formula	symmetry	theory	remark	result	experiment
Sc₄Hf₃O₁₂	P1̄	r2SCAN	-	particle elongation (Gibbs–Wulff construction) 1.03; equilibrium crystal shape (ECS) flatness 1.15; largest {hkl} Wulff area fraction 25 %; area-averaged γ of the equilibrium crystal shape (ECS) 1.17 J/m2; formation energy ΔE_f for a 5 nm crystallite -3.698 eV/atom; equilibrium morphology sphericity 0.87	-
Al	Fm-3m	r2SCAN	-	particle elongation (Gibbs–Wulff construction) 1; equilibrium crystal shape (ECS) flatness 1; area-averaged γ of the equilibrium crystal shape (ECS) 0.99 J/m2; formation energy ΔE_f for a 5 nm crystallite 0.128 eV/atom; equilibrium morphology sphericity 0.94	mean surface energy = 1.1 J/m² (fcc)
Ti3O	P-31c	r2SCAN	-	particle elongation (Gibbs–Wulff construction) 1; equilibrium crystal shape (ECS) flatness 1.08; area-averaged γ of the equilibrium crystal shape (ECS) 2.09 J/m2; formation energy ΔE_f for a 5 nm crystallite -1.297 eV/atom; equilibrium morphology sphericity 0.93	-
CsPd2AlGe	P4/nmm	r2SCAN+rVV10	-	particle elongation (Gibbs–Wulff construction) 1; equilibrium crystal shape (ECS) flatness 1.64; largest {hkl} Wulff area fraction 31 %; area-averaged γ of the equilibrium crystal shape (ECS) 0.67 J/m2; formation energy ΔE_f for a 5 nm crystallite -0.212 eV/atom; equilibrium morphology sphericity 0.91	-
Sc₂Zr₂GeSi₂Se	Cmcm	r2SCAN	-	particle elongation (Gibbs–Wulff construction) 1.01; equilibrium crystal shape (ECS) flatness 3.48; largest {hkl} Wulff area fraction 61 %; formation energy ΔE_f for a 5 nm crystallite -1.027 eV/atom	-
Ba₃Ag₄	R3̄	r2SCAN+rVV10	with most of the surface rearranged	particle elongation (Gibbs–Wulff construction) 1.04; equilibrium crystal shape (ECS) flatness 1; largest {hkl} Wulff area fraction 31 %; area-averaged γ of the equilibrium crystal shape (ECS) 0.57 J/m2; formation energy ΔE_f for a 5 nm crystallite -0.039 eV/atom; equilibrium morphology sphericity 0.97	-
Hf₅In₂B₈	Immm	r2SCAN	-	particle elongation (Gibbs–Wulff construction) 1.06; equilibrium crystal shape (ECS) flatness 6.7; largest {hkl} Wulff area fraction 77 %; area-averaged γ of the equilibrium crystal shape (ECS) 0.79 J/m2; formation energy ΔE_f for a 5 nm crystallite -0.681 eV/atom; equilibrium morphology sphericity 0.54	-
TaNb₂O₆	P4₂/mnm	r2SCAN	-	particle elongation (Gibbs–Wulff construction) 1.05; equilibrium crystal shape (ECS) flatness 1; area-averaged γ of the equilibrium crystal shape (ECS) 1.18 J/m2; formation energy ΔE_f for a 5 nm crystallite -2.701 eV/atom; equilibrium morphology sphericity 0.94	-
Pt4In	P4/mmm	r2SCAN	-	particle elongation (Gibbs–Wulff construction) 1; equilibrium crystal shape (ECS) flatness 1; area-averaged γ of the equilibrium crystal shape (ECS) 1.52 J/m2; formation energy ΔE_f for a 5 nm crystallite -0.142 eV/atom	-
SrBi₂B₄O₁₀	P1̄	r2SCAN	-	particle elongation (Gibbs–Wulff construction) 1.04; equilibrium crystal shape (ECS) flatness 1.36; largest {hkl} Wulff area fraction 23 %; area-averaged γ of the equilibrium crystal shape (ECS) 0.60 J/m2; formation energy ΔE_f for a 5 nm crystallite -2.323 eV/atom; equilibrium morphology sphericity 0.89	-
RbNi₁₂CuZn₉Sb₂	P4/nmm	r2SCAN	-	particle elongation (Gibbs–Wulff construction) 1; equilibrium crystal shape (ECS) flatness 7.43; largest {hkl} Wulff area fraction 80 %; area-averaged γ of the equilibrium crystal shape (ECS) 0.40 J/m2; formation energy ΔE_f for a 5 nm crystallite -0.127 eV/atom	-
CaLa₂O₂	I4/mmm	r2SCAN	-	particle elongation (Gibbs–Wulff construction) 1; equilibrium crystal shape (ECS) flatness 1.27; area-averaged γ of the equilibrium crystal shape (ECS) 0.49 J/m2; formation energy ΔE_f for a 5 nm crystallite -2.301 eV/atom; equilibrium morphology sphericity 0.88; area fraction of {001} facets in the Wulff shape 13 %	-